Calculated properties

Compound, Space group, Case, Theory, Remark, Result
wadsleyite-type Zn2SiO4, -, "substitutional indium on the zinc site (site 2 of 3), site fraction 1/8", PBEsol, -, substitution energy E_sub 1.84 eV
Ca2YZn3, -, "(110)-oriented film, ≈8 Å thick, Ca → Ba substitution at the outermost Ca sites", PBEsol, doubtful, density of states N(E) averaged over approximately EF ± 0.2 eV 0.845 states/eV per atom
BaSrMg2Si2, P4mm, "neutral Ba vacancy, 24-atom cell", LDA, -, density of states N(E) averaged over approximately EF ± 0.4 eV 0.388 states/eV per atom
hexagonal BaFeO3, -, -, PBEsol, -, density of states N(E) averaged over approximately EF ± 0.4 eV 0.259 states/eV per atom; spin polarization around the Fermi energy -55.01 %; highest spin magnetic moment among all atomic sites 3.416 μB
Zr3NiCu2Al3, P31m, "substitutional zinc on the copper site, site fraction 1/6", MACE-MPA-0 (machine-learned potential), -, substitution energy E_sub 0.12 eV
perovskite GdMnO3, -, "(100) facet, t_film = 11.1 Å", PBEsol, not the ground state, work function 3.94 eV
Zr4O, R-3, "neutral native oxygen interstitial, 30-atom cell, Zr-rich growth conditions", PET-OMat-S (machine-learned potential), -, ΔEf 0.39 eV
WAl3, C2/m, "neutral hydrogen interstitial defect, supercell of 32 atoms", r²SCAN, -, density of states N(E) averaged over approximately EF ± 0.4 eV 0.179 states/eV per atom